DFT results

melt-quenched amorphous InGaZnO4 (quench rate 3 K/ps), O atom (bonded to 3 In and 1 Ga; 2.94 Å from the defect) at an O vacancy holding one H (charge +1; as H on metal; the missing O was bonded to 2 In and 1 Zn; nearest metals Zn at 1.8 Å, In at 2.1 Å, In at 2.1 Å, Ga at 3.3 Å and Zn at 3.5 Å) / r²SCAN (remark: such values missed their lab check; a learned potential made the glass) / C_Q(¹⁷O) -2.19 MHz / electric-field-gradient (EFG) asymmetry η 0.88